Simulation summary

We ran DFT-LDA on trigonal Ga3Al3N2As4 (P3m1) (remark: doubtful: it includes the strain energy of another functional's geometry) and found that its formation energy is -0.27 eV per atom.

When Hf2TiCN2 (I4/mmm) is calculated with r²SCAN-L, the formation energy is -1.65 eV per atom.

We ran HSE06 hybrid DFT on trigonal NbSi5C6 (P3m1) and found that its formation energy is -0.14 eV per atom.

When tetragonal Ba4Zr3O10 (I4/mmm) is calculated with r²SCAN+rVV10, the formation energy is -3.58 eV per atom.

We ran DFT-LDA on Cd2SiO4 (I-42m) and found that its formation energy is -2.02 eV per atom.

When orthorhombic Y3ScAs3S (Amm2) is calculated with HSE06 hybrid DFT, the formation energy is -1.88 eV per atom.

When tetragonal YSbO4 (I41/amd) is calculated with r²SCAN+D3(BJ)-ATM, the formation energy is -2.48 eV per atom.

When orthorhombic K2Li4BiAs (Pmm2) is calculated with MS2, the formation energy is -0.55 eV per atom.

We ran r²SCAN+rVV10 on trigonal Nb3Sn2S5Se5 (P3m1) and found that its formation energy is -0.82 eV per atom.

When rhombohedral CsBrCl2 (cesium bromodichloride) (R-3m) is calculated with r2SCAN meta-GGA, the formation energy is -1.32 eV per atom.

We ran DFT (PBEsol) on monoclinic LaY3O8 (Cm) and found that its formation energy is -2.97 eV per atom.

We ran PET-OMAD-S (machine-learned potential) on tetragonal BeCu2SiTe4 (I-42m) and found that its formation energy is -0.10 eV per atom.

When TiPd3Zn2 (P4/mmm) is calculated with HSE06 hybrid DFT (remark: doubtful: it includes the strain energy of another functional's geometry), the formation energy is -0.72 eV per atom.

We ran SCAN on orthorhombic TaPt2Cu (Pmmm) (remark: doubtful: it includes the strain energy of another functional's geometry) and found that its formation energy is -0.65 eV per atom.

We ran HSE06 hybrid DFT on SbSAt (P21/m) and found that its formation energy is -0.44 eV per atom.

We ran r²SCAN+SOC on La3Y2LuSe3S3 (Cm) and found that its formation energy is -2.24 eV per atom.

We ran r²SCAN+D3(BJ)-ATM on tetragonal Zr3Ti2Zn (P4/mmm) and found that its formation energy is -0.04 eV per atom.

When monoclinic TiSn3Te4S4 (P2/m) is calculated with r²SCAN+rVV10, the formation energy is -0.52 eV per atom.

We ran MS0 on monoclinic In3GaTe2S2 (Cm) (remark: doubtful: it includes the strain energy of another functional's geometry) and found that its formation energy is -0.42 eV per atom.

We ran DFT (PBEsol) on Sr3Al2As4 (C2/c) and found that its formation energy is -0.97 eV per atom.

We ran DFT-LDA on LaSc2Ga2N5 (R-3m) (remark: doubtful: it includes the strain energy of another functional's geometry) and found that its formation energy is -1.19 eV per atom.

We ran PET-OMat-S (machine-learned potential) on monoclinic MgHg3TeSe3 (Cm) and found that its formation energy is -0.41 eV per atom.

We ran PET-MAD-S 1.6 (machine-learned potential) on Y2TeSeF2 (C2/m) and found that its formation energy is -3.04 eV per atom.

When trigonal LiYTe2 (P3m1) is calculated with RPA@r²SCAN, the formation energy is -1.51 eV per atom.